Calculated properties

| Compound | Space group | Functional | DOS(E_F) [per eV per atom] |
|---|---|---|---|
| orthorhombic La8CoNiIr2 | Cmmm, No. 65 | DFT-r2SCAN | 0.76 |
| monoclinic ScPd4Ag | C2/m, No. 12 | DFT-r2SCAN | 0.37 |
| cubic LiPtIn2 | Fm-3m, No. 225 | DFT-r2SCAN | 0.23 |
| rhombohedral SrPdSn2 | R-3m, No. 166 | DFT-r2SCAN | 0.30 |
| tetragonal Sc3Pd12Zn | P4/mmm, No. 123 | DFT-r2SCAN | 0.71 |
| orthorhombic C10H4AgN2S8 | Pnnm, No. 58 | r2SCAN+rVV10 | 0.071 |
| tetragonal Ba2AgGa4Al3 | P-4m2, No. 115 | DFT-r2SCAN | 0.35 |
| tetragonal Cu2Ag5 | I4/mmm, No. 139 | DFT-r2SCAN | 0.27 |
| tetragonal Sc3AuC | I4/mcm, No. 140 | DFT-r2SCAN | 0.87 |
| rock-salt TmP | - | DFT-r2SCAN | 0.078 |
| orthorhombic TaW4Mo3 | Pmmm, No. 47 | DFT-r2SCAN | 0.39 |
| orthorhombic Y13Sc3 | Amm2, No. 38 | DFT-r2SCAN | 0.86 |